1. SiTaW in No. 62, Ta-site Nb, site fraction 1/8: DFT-HSE06 density of states within about 0.4 eV of the Fermi level 0.482 states/eV per atom